Task: estimate the r²SCAN+rVV10 result for the Cr3Si4(110) surface (space group I4/mmm, No. 139) (d_slab = 4.3 Å).
Answer: surface energy 2.03 J m-2

Task: estimate the hybrid DFT (HSE06) result for Al3GaC3 (space group Pm) (remark: doubtful: it includes the strain energy of another functional's geometry).
Answer: Al4C3–Ga4C3 mixing energy (R-3m endmembers as reference) 5.772 meV per atom

Q: What does hybrid DFT (HSE06) give for the (110) surface of HfRhPdSn (space group F-43m) (6.9 Å film)?
A: The N(E) within ~0.2 eV of EF is 0.425 states/eV per atom.

Task: estimate the HISS+SOC result for the LaNiGa3(100) surface (space group I-4m2, No. 119) (d_slab = 4.2 Å).
Answer: N(E) within ~0.2 eV of EF 0.458 states/eV per atom

Q: What does hybrid DFT (HSE06) give for a neutral V vacancy in AlVO4 (space group Pnc2) (24-atom cell, from the pure elements)?
A: The formation enthalpy is 15.02 eV.

Task: estimate the DFT (r2SCAN) result for the (010) surface of TiSnSb (space group Fddd) (12.1 Å film).
Answer: calculated band-gap energy 0.00 eV

Task: estimate the DFT (r2SCAN) result for the point defect Hf_Zr (site 2 of 3) in Zr5N2 (space group P-1, No. 2) (1/20 substitution).
Answer: substitutional energy 0.01 eV

Q: What does HSE03 give for the point defect Sn_W in tungsten diarsenide (space group C2/m, No. 12) (with 8.33% tin)?
A: The N(E) within ~0.4 eV of EF is 0.341 states/eV per atom.

Task: estimate the hybrid DFT (HSE06) result for Al substituting for Ge in Ca2SnGeSe4 (space group P2/m) (1 in 4).
Answer: substitutional energy 0.06 eV

Q: What does SG4 give for the (100) surface of CoAuCu4Sn6 (space group C2/m) (12.5 Å film)?
A: The work function Φ is 4.36 eV.

Q: What does hybrid DFT (HSE06) give for the point defect Bi_Si (site 1 of 2) in kyanite (Al2SiO5) (1/4 substitution)?
A: The calculated largest gap near EF is 3.371 eV, the calculated energy of the lowest unoccupied state relative to the highest occupied state is 1.341 eV, the net μ_spin per cell is 1 Bohr magnetons and the maximum atom-resolved spin moment is 0.254 Bohr magnetons.
In the lab, undoped Al2SiO5 (kyanite, P-1) shows a band gap of 9.4 eV (300 K, normal-incidence specular reflectance).

Task: estimate the r²SCAN+D3(BJ) result for a 2D slab of Zr3TaSe8 (space group R-3m, No. 166) (1 monolayer).
Answer: N(E) within ~0.2 eV of EF 0.373 states/eV per atom

Task: estimate the hybrid DFT (HSE06) result for Nb3Rh (space group Fm-3m, No. 225).
Answer: calculated band-gap energy 0.00 eV
In the lab, Nb3Rh (A15, Pm-3n) shows a band gap of 0 eV (a metal, no gap).

Q: What does r²SCAN+rVV10 give for Sr3Cu2Fe2As4 (space group P-3m1, No. 164)?
A: The N(E) within ~0.4 eV of EF is 0.366 states/eV per atom, the near-EF spin polarization is -23.43 % and the maximum atom-resolved spin moment is 3.255 Bohr magnetons.

Q: What does DFT (r2SCAN) give for a neutral Cr vacancy in CrAl7 (space group Fm-3m) (32-atom cell)?
A: The mean outward displacement of first-shell atoms from the defect site is 0.004 angstrom and the maximum host-atom displacement is 0.011 angstrom.

Task: estimate the HSE12s result for the Zr6PdIn(100) surface (space group I4/mmm, No. 139) (d_slab = 6.6 Å).
Answer: calculated band-gap energy 0.00 eV